The reaction N-H* + Ru(tmm)(CO)3 → N-Ru(CO)3(tmm·H)* (Ru(tmm)(CO)3 = tricarbonyl(trimethylenemethane)ruthenium) on NH2-terminated α-cristobalite SiO2(101) (4.9 NH2/nm²) (1.63 nm² supercell, gas pressure 10 Pa) was studied in transition-state theory on rev-vdW-DF2//r2SCAN+rVV10 (remark: this method missed its lab check on sticking probabilities; a lower path may exist; the slab has a lower form; the surface is metastable, as it has a lower form; with estimated vibrations), where its Arrhenius activation energy of the reaction from the adsorbed state (250 °C) equals 1.08 eV, its log10 of the rate constant of the reaction from the adsorbed state in s⁻¹ (250 °C) equals 1.9, its log10 of the reverse rate constant in s⁻¹ (250 °C) equals 5.6 and its log10 of the forward rate per site in s⁻¹, ignoring the reverse reaction (250 °C) equals -7.4.
Within transition-state theory on ωB97M-V//r2SCAN+rVV10, the reaction O-H* + InMe3 → O-InMe2* + CH4 (InMe3 = trimethylindium) at a full inhibitor layer of butanethiol (bound by BuSH + OH* → C4H9S* + H2O; 3.3 per nm²) on amorphous HfO2 with 6.7 OH per nm² (1.19 nm² cell, gas at 10 Pa) (remark: not checked against measurements; one patch of a glass that a learned potential made; with estimated vibrations) is found to have a Arrhenius activation energy of the reaction from the adsorbed state (250 °C) of 0.86 eV, a log10 of the rate constant of the reaction from the adsorbed state in s⁻¹ (250 °C) of 4.9, a log10 of the reverse rate constant in s⁻¹ (250 °C) of -8.7, a Arrhenius activation energy of desorption of the gaseous product (250 °C) of 0.05 eV, a log10 of the rate constant of desorption of the gaseous product in s⁻¹ (250 °C) of 12.4 and a log10 of the reaction probability per collision (250 °C) of -5.2.
Within transition-state theory on r2SCAN+rVV10, the reaction Ru(cymene)(chd) → Ru(chd)* + cymene* (Ru(cymene)(chd) = (1,3-cyclohexadiene)(p-cymene)ruthenium) at a full inhibitor layer of aniline (bound by aniline → C6H6N* + ½ H2; 4.5 per nm²) on pristine (100) surface of TiN (1.78 nm² supercell, gas pressure 10 Pa) (remark: not checked against measurements; a surface atom is drawn up, over an unknown barrier; from a constrained structure, not a true saddle; its electronic state is in doubt; with estimated vibrations) is found to have a Arrhenius activation energy of the reaction from the adsorbed state (250 °C) of 5.62 eV, a log10 of the prefactor of the reaction from the adsorbed state in s⁻¹ (250 °C) of 12.6, a log10 of the rate constant of the reaction from the adsorbed state in s⁻¹ (250 °C) of -41.5 and a log10 of the reaction probability per collision (250 °C) of -55.5.
The reaction Hf(NMe2)4 → C8H23HfN4* + H* (by C-H scission; Hf(NMe2)4 = tetrakis(dimethylamido)hafnium) at a full inhibitor layer of butyltrihydroxysilane (bound by Si(nBu)(OH)3 → SiC4H11O3* + ½ H2; 5.4 per nm²) on bare Cu(111) (1.48 nm² cell, gas at 10 Pa) was studied in transition-state theory on optB88-vdW//r2SCAN+rVV10 (remark: not checked against measurements; a surface atom is drawn up, over an unknown barrier; from a constrained structure, not a true saddle; the reference layer relaxed to a lower form; with estimated vibrations), where its Arrhenius activation energy of the reaction from the adsorbed state (250 °C) equals 2.84 eV, its log10 of the rate constant of the reaction from the adsorbed state in s⁻¹ (250 °C) equals -17.4 and its log10 of the reaction probability per collision (250 °C) equals -30.7.